DFT results

## Al1 N1, Si substitutional on N, charge state -1
DFT (PBEsol) results
separation between the silicon atom and each of its 3 nearest aluminum atoms: 2.18 Å
k_stretch(Si–Al) for the 3 nearest Al atoms: 15.3 eV/Å²
Si–Al distance (4th nearest Al atom): 2.23 Å
Si–Al stretching force constant for the 4th nearest Al atom: 12.1 eV/Å²